DFT results

* gas-phase DEA channel Ru(CO)4(PH3) + e⁻ → Ru(CO)4⁻ + PH3: PBE0-D3(BJ)//ωB97X-D3(BJ) (remark: not checked against measurements) 0 K thermochemical limit for the reaction -0.64 eV
* gas-phase dissociative ionization e⁻ + SiH2(SiMe3) → SiH(SiMe3)⁺ + H + 2 e⁻: ωB97M-V//ωB97X-D3(BJ) (remark: not checked against measurements) 0 K thermochemical limit for the reaction 10.43 eV
* dissociative ionization of gas-phase HfCl3(NH3) by electron impact to give HfCl2(NH3)⁺ + Cl + 2e⁻: B2GP-PLYP-D3(BJ)//ωB97X-D3(BJ) (remark: not checked against measurements) 0 K thermochemical limit for the reaction 11.11 eV
* H⁻ formation from gaseous WO2H by electron-induced ion-pair dissociation, leaving WO2⁺: CCSD(T)//ωB97X-D3(BJ) (remark: not checked against measurements; some of this molecule's thresholds have a large triples correction) 0 K thermochemical limit for the reaction 11.20 eV
* the gas-phase ion-pair formation e⁻ + YH(vinyl)2 → YH(vinyl)⁺ + C2H3⁻ + e⁻: B2GP-PLYP-D3(BJ)//ωB97X-D3(BJ) (remark: not checked against measurements) 0 K thermochemical limit for the reaction 8.66 eV
* gas-phase dissociative electron attachment e⁻ + TeMe(SiH3) → TeMe⁻ + SiH3: PBE0-D3(BJ)//ωB97X-D3(BJ) (remark: not checked against measurements) 0 K thermochemical limit for the reaction 0.98 eV
* gas-phase dissociative electron attachment e⁻ + Ir(cod) → Ir⁻ + cod, cod: 1,5-cyclooctadiene: PBE0-D3(BJ)//ωB97X-D3(BJ) (remark: not checked against measurements) 0 K thermochemical limit for the reaction 1.89 eV
* dissociative attachment process e + RhClBr → Br + RhCl⁻ in the gas phase: B2GP-PLYP-D3(BJ)//ωB97X-D3(BJ) (remark: not checked against measurements) 0 K thermochemical limit for the reaction 1.08 eV
* ionizing collision of an electron with a free MoH2F3 molecule producing MoH2F2 + F⁺ + 2e: CCSD(T)//ωB97X-D3(BJ) (remark: not checked against measurements; a ground state's spin is unsure) 0 K thermochemical limit for the reaction 21.71 eV
* electron-impact dissociative attachment of SiHCl gas forming SiH and Cl⁻: B2GP-PLYP-D3(BJ)//ωB97X-D3(BJ) (remark: not checked against measurements) 0 K thermochemical limit for the reaction 0.84 eV
* gas-phase ion-pair formation e⁻ + SnMe3(OPh) → SnMe2(OPh)⁺ (rearranged) + CH3⁻ + e⁻: ωB97M-V//ωB97X-D3(BJ) (remark: not checked against measurements) 0 K thermochemical limit for the reaction 9.42 eV
* gas-phase dissociative ionization e⁻ + B(iPr)Cl2 → BCl2 + iPr⁺ + 2 e⁻: PBE0-D3(BJ)//ωB97X-D3(BJ) (remark: not checked against measurements) 0 K thermochemical limit for the reaction 11.41 eV
* electron-impact dissociative attachment of IrF2Cl gas forming IrF2 and Cl⁻: PBE0-D3(BJ)//ωB97X-D3(BJ) (remark: not checked against measurements) 0 K thermochemical limit for the reaction -0.91 eV
* gas-phase dissociative electron attachment e⁻ + Si(nBu)F2 → Si(nBu)F⁻ + F: B2GP-PLYP-D3(BJ)//ωB97X-D3(BJ) (remark: not checked against measurements) 0 K thermochemical limit for the reaction 4.80 eV
* the gas-phase dissociative electron attachment e⁻ + i-C4H10 → iBu + H⁻, parent molecule: isobutane: ωB97M-V//ωB97X-D3(BJ) (remark: not checked against measurements) 0 K thermochemical limit for the reaction 3.55 eV
* ionizing collision of an electron with a free HO2 molecule producing O2 + H⁺ + 2e, parent molecule: hydroperoxyl radical: CCSD(T)//ωB97X-D3(BJ) (remark: not checked against measurements) 0 K thermochemical limit for the reaction 15.65 eV
* the gas-phase dissociative ionization e⁻ + SeH(SiH3) → SeH⁺ + SiH3 + 2 e⁻: B2GP-PLYP-D3(BJ)//ωB97X-D3(BJ) (remark: not checked against measurements) 0 K thermochemical limit for the reaction 12.90 eV
* the gas-phase dissociative electron attachment e⁻ + Pt(MeCp)Me → PtMe⁻ + MeCp: r2SCAN-D4//ωB97X-D3(BJ) (remark: not checked against measurements; a ground state's spin is unsure) 0 K thermochemical limit for the reaction 0.96 eV
* gas-phase dissociative ionization e⁻ + AlMe3(SMe2) → AlMe3 + Me2S⁺ + 2 e⁻: PBE0-D3(BJ)//ωB97X-D3(BJ) (remark: not checked against measurements) 0 K thermochemical limit for the reaction 9.21 eV
* gas-phase dissociative electron attachment e⁻ + Fe(chd)(CO)2 → Fe(chd)(CO)⁻ + CO, chd: 1,3-cyclohexadiene: r2SCAN-D4//ωB97X-D3(BJ) (remark: not checked against measurements; the double hybrid and the other functionals disagree; a ground state's spin is unsure) 0 K thermochemical limit for the reaction 0.83 eV
* the gas-phase ion-pair formation e⁻ + C6H5Br → C6H4Br⁺ (SMILES Brc1[c]cccc1) + H⁻ + e⁻, parent molecule: bromobenzene: PBE0-D3(BJ)//ωB97X-D3(BJ) (remark: not checked against measurements) 0 K thermochemical limit for the reaction 12.71 eV
* gas-phase dissociative electron attachment e⁻ + ZnCl(iPr-amd) → ZnCl + iPr-amd⁻, iPr-amd: N,N'-diisopropylacetamidinato: r2SCAN-D4//ωB97X-D3(BJ) (remark: not checked against measurements) 0 K thermochemical limit for the reaction 1.83 eV
* the gas-phase dissociative ionization e⁻ + ZnCl(NH2) → Zn(NH2) + Cl⁺ + 2 e⁻: PBE0-D3(BJ)//ωB97X-D3(BJ) (remark: not checked against measurements) 0 K thermochemical limit for the reaction 17.50 eV
* gas-phase dissociative electron attachment e⁻ + ZnEt(NH2) → ZnEt + NH2⁻: PBE0-D3(BJ)//ωB97X-D3(BJ) (remark: not checked against measurements) 0 K thermochemical limit for the reaction 2.88 eV